Simulation summary

Q: What does r2SCAN+rVV10 give for the (0 1 0) facet of AsS2 (space group No. 4)?
A: The surface formation energy is 0.21 J m⁻².